Within r²SCAN, BeSiN2 (space group Pmc21) is found to have a calculated bandgap energy of 5.68 eV.
Zn$_{2}$GaS$_{3}$I (space group Pnma) was studied in HSE06+D3, where its magnetic moment equals 0.00 μ_B/atom.
The (131) surface of PrNiSn3 (space group Cmmm) (no spin) was studied in r²SCAN, where its γ$_{surf}$ equals 0.88 J m⁻².
NiRhAs (space group P4/nmm) was studied in r²SCAN, where its shear elastic modulus equals 71 GPa and its elastic modulus (E) equals 192 GPa.
ScFe (space group Pm$\bar{3}$m) was studied in r²SCAN, where its volumetric mass density equals 4.92 g/cm³, its cohesive energy equals 4.23 eV/atom and its N(E$_{F}$) equals 1.45 per eV per atom.
EuGa$_{18}$B$_{5}$ON$_{23}$ (space group P1) was studied in r²SCAN, where its magnetic moment equals 0.00 μ_B/atom.
MgIn$_{2}$O$_{4}$ (space group Imma) was studied in r²SCAN, where its bulk modulus B equals 156 GPa.
Within rev-vdW-DF2, Cs$_{3}$Li$_{2}$GeAsP$_{2}$ (space group P$\bar{1}$) is found to have a magnetic moment of 0.00 μ_B/atom.